PET-OMAD-S+D3(BJ) (machine-learned potential) gives wurtzite GaAs [P63mc] (-3% biaxial strain in the (11-20) plane) a strain energy of 16.71 meV atom⁻¹ and a half-trace of the in-plane stress tensor (compression negative) of -4.078 GPa. PET-OMat-S+D3(BJ) (machine-learned potential) gives ordered Cs$_{0.5}$Rb$_{0.5}$Te [Pmc2$_1$] ((001)-plane biaxial strain: -1%) a strain energy of 0.732 meV atom⁻¹ and a half-trace of the in-plane stress tensor (compression negative) of -0.293 GPa. GGA-PBEsol predicts that In4GaAs4Sb [I-4m2] (+0.75% biaxial strain in the (001) plane) has a strain energy of 0.722 meV atom⁻¹ and a half-trace of the in-plane stress tensor (compression negative) of 0.541 GPa. GGA-PBEsol gives Ba$_2$Te$_2$SeS [P1] ((001)-plane biaxial strain: -1.2%) a strain energy of 1.745 meV atom⁻¹ and a half-trace of the in-plane stress tensor (compression negative) of -0.660 GPa. Tersoff (force field) gives Ge$_2$Si [Imm2] (-4.5% uniaxial deformation along [001], cell otherwise fixed) a strain energy of 20.07 meV atom⁻¹ and a uniaxial stress σ (positive in tension) of -6.697 GPa. BEEF-vdW predicts that cubic double perovskite strontium aluminum tantalate (+2.4% uniaxial deformation along [001], cell otherwise fixed) has a strain energy of 5.184 meV atom⁻¹ and a uniaxial stress σ (positive in tension) of 5.754 GPa. GGA-PBEsol gives ordered Ga$_{0.5}$Al$_{0.5}$P [P$\bar{4}$m2] ((001)-plane biaxial strain: -0.5%) a strain energy of 0.466 meV atom⁻¹ and a half-trace of the in-plane stress tensor (compression negative) of -0.676 GPa. SCAN+rVV10 gives HP3-silicon disulfide (+3.38% shear, axes [110] and [001]) a strain energy of 3.157 meV atom⁻¹ and a shear stress σ$_s$ of 1.375 GPa. PET-OMat-S (machine-learned potential) gives MgTl$_2$SiTe$_4$ [I$\bar{4}$2m] (uniaxially strained by -1.5% along [100]) a strain energy of 0.497 meV atom⁻¹ and a uniaxial stress σ (positive in tension) of -0.333 GPa. rev-vdW-DF2 gives trigonal Se [P3121] (+0.8% biaxial strain in the (11-20) plane) a strain energy of 0.606 meV atom⁻¹ and a half-trace of the in-plane stress tensor (compression negative) of 0.517 GPa. r²SCAN predicts that Ca$_2$In$_3$GaTe$_8$ [Pm] ((010) biaxial strain, ε$_∥$ = +3.6%, ε$_⊥$ = 0) has a strain energy of 17.34 meV atom⁻¹ and a half-trace of the in-plane stress tensor (compression negative) of 1.985 GPa. r²SCAN predicts that ordered Mg$_{0.25}$Cd$_{0.75}$O [P$\bar{4}$3m] (uniaxially strained by +1.5% along [110]) has a strain energy of 0.639 meV atom⁻¹ and a uniaxial stress σ (positive in tension) of 0.897 GPa. optPBE-vdW gives CuAu-ordered Ga$_{0.5}$Al$_{0.5}$As [P$\bar{4}$m2] ((100)-plane biaxial strain: -0.75%) a strain energy of 1.219 meV atom⁻¹ and a half-trace of the in-plane stress tensor (compression negative) of -1.042 GPa. r2SCAN+rVV10 gives Hg$_3$Zn$_5$S$_5$Se$_3$ [P3m1] ((0001)-plane biaxial strain: -1.2%) a strain energy of 2.263 meV atom⁻¹ and a half-trace of the in-plane stress tensor (compression negative) of -1.353 GPa. MACE-MPA-0 (machine-learned potential) gives InSb-IV [Cmcm] (+2.4% uniaxial strain along [001], other dimensions held) (remark: doubtful: it relaxed to a cell whose proportions differ from the given one's by over 8%) a strain energy of 1.522 meV atom⁻¹ and a uniaxial stress σ (positive in tension) of 0.642 GPa. GGA-PBEsol predicts that Sn$_2$TaNbO$_7$ [Cm] (+3% uniaxial deformation along [001], cell otherwise fixed) has a strain energy of 4.277 meV atom⁻¹ and a uniaxial stress σ (positive in tension) of 3.110 GPa. GGA-PBEsol predicts that wurtzite-derived Mg$_2$PN$_3$ (+1% uniaxial deformation along [001], cell otherwise fixed) has a strain energy of 0.662 meV atom⁻¹ and a uniaxial stress σ (positive in tension) of 1.954 GPa. GGA-PBEsol predicts that bismuth niobate [C2/c] ((001)-plane biaxial strain: -1%) has a strain energy of 1.582 meV atom⁻¹ and a half-trace of the in-plane stress tensor (compression negative) of -2.013 GPa. SevenNet-0 (machine-learned potential) predicts that Mn$_3$FeAl$_4$ [P4/mmm] ((110)-plane biaxial strain: -1.5%) has a strain energy of 5.328 meV atom⁻¹ and a half-trace of the in-plane stress tensor (compression negative) of -4.749 GPa. r²SCAN gives AuAlS$_2$ [C2/c] ((001)-plane biaxial strain: -0.75%) a strain energy of 0.858 meV atom⁻¹ and a half-trace of the in-plane stress tensor (compression negative) of -0.966 GPa. Tersoff (force field) predicts that ordered Ge$_{0.125}$Si$_{0.875}$ [P$\bar{4}$m2] ((001)-plane biaxial strain: +4.5%) has a strain energy of 34.31 meV atom⁻¹ and a half-trace of the in-plane stress tensor (compression negative) of 5.802 GPa. BEEF-vdW predicts that CsLiGeF$_6$ [P312] ((0001)-plane biaxial strain: -3%) has a strain energy of 6.683 meV atom⁻¹ and a half-trace of the in-plane stress tensor (compression negative) of -1.776 GPa. r²SCAN gives Sr2OPo [P4/nmm] (+1.5% shear strain between [001] and [110]) a strain energy of 0.310 meV atom⁻¹ and a shear stress σ$_s$ of 0.235 GPa. rev-vdW-DF2 predicts that cinnabar (HgS) [P3221] (-3% biaxial strain in the (10-10) plane) has a strain energy of 6.361 meV atom⁻¹ and a half-trace of the in-plane stress tensor (compression negative) of -1.453 GPa.